ST12 Ge
functional: HSE06 + spin-orbit coupling
electrical conductivity per relaxation time σ/τ of the undoped material at 600 K: 0.0015 ×10¹⁸ per Ω m s
electrical conductivity per relaxation time σ/τ of the undoped material at 900 K: 0.057 ×10¹⁸ per Ω m s

Ca2Pd3O8 [R-3m]
functional: r2SCAN + spin-orbit coupling
remark: The undoped crystal's own electrons and holes change the coefficient by 10 μV/K or more up to 10¹⁹ per cm³ at 900 K, and the second set's often at heavier doping and lower temperature too. Those values, of which some even have their sign reversed, hang on the gap, and on giving electrons and holes the same relaxation time. r2SCAN usually makes a gap too narrow. HSE06 gives these bands a gap of 2.78 eV; The holes are so heavy that they may hop rather than move in bands, which the calculation assumes
a-axis electrical conductivity per relaxation time σ/τ of the undoped material at 600 K: 0.00012 ×10¹⁸ per Ω m s
a-axis electrical conductivity per relaxation time σ/τ of the undoped material at 900 K: 0.0097 ×10¹⁸ per Ω m s
intrinsic σ/τ along c at 600 K: 0.00017 ×10¹⁸ per Ω m s
intrinsic σ/τ along c at 900 K: 0.013 ×10¹⁸ per Ω m s